1. K/Ta co-substituted Sr5Ti4O13 (Ruddlesden-Popper phase, 2 K replacing Sr and 2 Ta replacing Ti in 2 f.u.), lowest-energy arrangement found, stress-free relaxation, SG C2, a ≤ b per the ideal Ruddlesden-Popper cell, single domain at 0 K with strain fixed: DFT (PBEsol) (remark: the same calculation in r2SCAN+rVV10 missed its lab check; the cell is polar, so this may be a frozen ferroelectric's response) b-axis large-signal dielectric constant κ for a ±1 MV/cm field swing 143, electric-field-induced polarisation in the b direction under 1 MV/cm 12.55 μC/cm2, dielectric energy density at an applied field of 1 MV/cm in the b direction 4.35 J/cm³
2. amorphous indium-zinc oxide (2:1 In:Zn), In atom (bonded to 6 O; to 5 O without the defect; 3.55 Å from the defect) at an O vacancy with one H 2.8 Å away (charge -1; as H on metal; the missing O was bonded to 3 In; the metals nearest to the vacant site are In at 1.4 Å, Zn at 2.0 Å, Zn at 2.4 Å, In at 2.5 Å and Zn at 3.2 Å): r2SCAN meta-GGA (remark: such values missed their lab check, which had only other elements; a learned potential made the glass; the structure isn't a minimum in HSE06; it may ionize in a larger cell; metals trap two of the electrons, and in HSE06 such forms are almost never as stable as charge +1) ¹¹⁵In NMR quadrupolar coupling parameter C_Q -107 MHz, EFG asymmetry parameter η 0.68
3. zinc-blende InP, diffusion of In-site Ca via In vacancies, path: the lowest for long-range travel, charge -4: HSE06 hybrid DFT (remark: the pair may not be bound; a rival form or path lies close; the same calculation in r2SCAN missed its lab check) volume of migration, defined as +∂Em/∂p -4.9 Å3, minimum ∂Em/∂ε_biax over orientations, (001) plane, tensile strain positive -39 meV/%, maximum ∂Em/∂ε_biax over orientations, (001) plane, tensile strain positive 109 meV/%, min. dE_m/dε over orientations (uniaxial stress ∥ [110], tensile ε > 0) -21 meV/%, (∂Em/∂ε)_max over orientations, uniaxial stress along [110], tension positive 93 meV/%
4. Sc-doped Σ9 (114)[1-10] symmetric tilt grain boundary in bcc Mo, on Mo sites, solute coverage 1.19 atoms/nm²: r2SCAN meta-GGA minimum Sc–Mo separation 2.82 angstrom, net Bader charge of the Sc solute atom 1.54 e, GB expansion along the plane normal, referenced to the clean GB 0.05 angstrom
5. Al(CH3)3 adsorbed on Al-terminated RuAl(100) precovered with 11.2 CO per nm², 1.07 nm² cell: RPBE//rev-vdW-DF2 (remark: the same calculation in rev-vdW-DF2 missed its lab check on clean surfaces; it may split as it lands) adsorbate binding energy (negative = attractive) 0.13 eV
6. free-standing ZrO2 slab (parent phase: tetragonal P42/nmc, orientation: (101), cation layers: 6), Miller indices based on a 3.6 × 3.6 × 5.2 Å unit cell, unpassivated, 2 Dy_Zr + 1 V_O per 45 Å² cell, Dy in the surface cation layer: PBEsol on r2SCAN+rVV10 geometries (remark: the same calculation in r2SCAN+rVV10 missed its lab check; the doped film is only metastable with the dopants in the middle) E(Dy at site) − E(Dy at mid-film), negative if favorable -0.432 eV per Dy
7. oxygen vacancy (V_O) in the vicinity of the GeO2/Ge(001) interface, 5.1 Å into the amorphous GeO2 from interface 2, total charge +1, reaction: among the atoms of Ge-H-Ge, a step that breaks Ge-H and forms O-H: r2SCAN + harmonic transition-state theory (remark: one path at one site in one model; a more direct path may be much lower; more than one step, with one saddle converged; only H's modes are counted; no tunnelling; not checked against measurements) hydrogen/deuterium rate ratio of the forward reaction at 125 °C 2.0, hydrogen/deuterium rate ratio of the forward reaction at 400 °C 1.6, reverse H/D kinetic isotope effect at 125 °C 3.9, reverse H/D kinetic isotope effect at 400 °C 2.4
8. Ta3B4 [No. 71]: PBEsol + Boltzmann transport (remark: the same calculation in r2SCAN missed its lab check) phonon-limited electrical resistivity along a at 373 K 9.92 μΩ-cm, ρb(373 K), phonon-limited 12.9 μΩ-cm, ρph along the c axis at 373 K 14.3 μΩ-cm, direction-averaged phonon-limited resistivity at 373 K 12.1 μΩ-cm